Simulation summary

tetragonal FeRh5Pd2 [#139] by DFT (r2SCAN) => absorption of a small sphere in water (400 to 700 nm) 8.3 μm²/μm³, absorption of a small sphere in water (700 to 1350 nm) 1.9 μm²/μm³
monoclinic Pb6S5 [#12] by r2SCAN+rVV10 => absorption of a small sphere in water (400 to 700 nm) 8.1 μm²/μm³, absorption of a small sphere in water (700 to 1350 nm) 6.4 μm²/μm³
hexagonal Y3Mg3Pd2Zn [#189] by DFT (r2SCAN) => absorption of a small sphere in water (400 to 700 nm) 22 μm²/μm³, absorption of a small sphere in water (700 to 1350 nm) 5.3 μm²/μm³
tetragonal Au7InAl2 [#139] by DFT (r2SCAN) => absorption of a small sphere in water (400 to 700 nm) 17 μm²/μm³, absorption of a small sphere in water (700 to 1350 nm) 1.6 μm²/μm³
tetragonal CrNi5Sb [#123] by DFT (r2SCAN) => absorption of a small sphere in water (400 to 700 nm) 13 μm²/μm³, absorption of a small sphere in water (700 to 1350 nm) 3.1 μm²/μm³
orthorhombic Y2NiRuGa4 [#38] by DFT (r2SCAN) => absorption of a small sphere in water (400 to 700 nm) 17 μm²/μm³, absorption of a small sphere in water (700 to 1350 nm) 6.1 μm²/μm³
trigonal Sc3RuIr2 [#164] by DFT (r2SCAN) => absorption of a small sphere in water (400 to 700 nm) 19 μm²/μm³, absorption of a small sphere in water (700 to 1350 nm) 5.3 μm²/μm³
monoclinic PtGe2 [#14] by DFT (r2SCAN) => absorption of a small sphere in water (400 to 700 nm) 14 μm²/μm³, absorption of a small sphere in water (700 to 1350 nm) 5.8 μm²/μm³
tetragonal TiPd4Zn2In [#123] by DFT (r2SCAN) => absorption of a small sphere in water (400 to 700 nm) 15 μm²/μm³, absorption of a small sphere in water (700 to 1350 nm) 6.7 μm²/μm³
Rh6Sn4B [P63/mmc] by DFT (r2SCAN) => absorption of a small sphere in water (400 to 700 nm) 16 μm²/μm³, absorption of a small sphere in water (700 to 1350 nm) 3.1 μm²/μm³
tetragonal CuAg3Zn4 [#123] by DFT (r2SCAN) => absorption of a small sphere in water (400 to 700 nm) 22 μm²/μm³, absorption of a small sphere in water (700 to 1350 nm) 0.66 μm²/μm³
orthorhombic Ba2AuBi3 [#25] by r2SCAN+rVV10 => absorption of a small sphere in water (400 to 700 nm) 14 μm²/μm³, absorption of a small sphere in water (700 to 1350 nm) 7.2 μm²/μm³
tetragonal MgZr2In [#139] by DFT (r2SCAN) => absorption of a small sphere in water (400 to 700 nm) 15 μm²/μm³, absorption of a small sphere in water (700 to 1350 nm) 6.6 μm²/μm³
tetragonal ZrRh2Zn [#123] by DFT (r2SCAN) => absorption of a small sphere in water (400 to 700 nm) 13 μm²/μm³, absorption of a small sphere in water (700 to 1350 nm) 4.5 μm²/μm³
orthorhombic Y6Ni2In [#71] by DFT (r2SCAN) => absorption of a small sphere in water (400 to 700 nm) 19 μm²/μm³, absorption of a small sphere in water (700 to 1350 nm) 5.2 μm²/μm³
orthorhombic TiPd2Au [#59] by DFT (r2SCAN) => absorption of a small sphere in water (400 to 700 nm) 9.4 μm²/μm³, absorption of a small sphere in water (700 to 1350 nm) 3.5 μm²/μm³
rhombohedral Rh4SiP [#166] by DFT (r2SCAN) => absorption of a small sphere in water (400 to 700 nm) 25 μm²/μm³, absorption of a small sphere in water (700 to 1350 nm) 5.2 μm²/μm³
VNiPt [Pmmm] by DFT (r2SCAN) => absorption of a small sphere in water (400 to 700 nm) 7.4 μm²/μm³, absorption of a small sphere in water (700 to 1350 nm) 3.1 μm²/μm³
orthorhombic CaCuSn2 [#71] by DFT (r2SCAN) => absorption of a small sphere in water (400 to 700 nm) 16 μm²/μm³, absorption of a small sphere in water (700 to 1350 nm) 4.9 μm²/μm³
cubic WFe2 [#227] by DFT (r2SCAN) => absorption of a small sphere in water (400 to 700 nm) 9.3 μm²/μm³, absorption of a small sphere in water (700 to 1350 nm) 4.1 μm²/μm³
orthorhombic Cu2TiSn [#59] by DFT (r2SCAN) => absorption of a small sphere in water (400 to 700 nm) 15 μm²/μm³, absorption of a small sphere in water (700 to 1350 nm) 6.1 μm²/μm³
YNi5P2 [Immm] by DFT (r2SCAN) => absorption of a small sphere in water (400 to 700 nm) 22 μm²/μm³, absorption of a small sphere in water (700 to 1350 nm) 5.8 μm²/μm³
monoclinic TaNb2Pd8 [#12] by DFT (r2SCAN) => absorption of a small sphere in water (400 to 700 nm) 9.2 μm²/μm³, absorption of a small sphere in water (700 to 1350 nm) 4.1 μm²/μm³
rhombohedral La3Y5Se8 [#166] by r2SCAN+rVV10 => absorption of a small sphere in water (400 to 700 nm) 48 μm²/μm³, absorption of a small sphere in water (700 to 1350 nm) 8.9 μm²/μm³